[DFT (LDA)] barium niobium oxide BaNbO3 [P63/mmc], La dopant on a Ba site (site 1 of 2), 1 out of 6: electronic DOS in a window of about ±0.4 eV centered on the Fermi energy = 0.230 states/eV per atom
[PET-OMat-S (machine-learned potential)] tantalum niobium carbide Ta2NbC3 [Immm], (010) slab, thickness t = 4.5 Å: specific surface energy = 1.42 J/m²
[PBE+D3(BJ)] TaMoS3Te [P3m1]: cell parameter a = 3.225 Å, c lattice constant = 12.70 Å
[optB86b-vdW] AsPTe3 [C2/m], atomically thin sheet, 3 ML: EA = 4.30 eV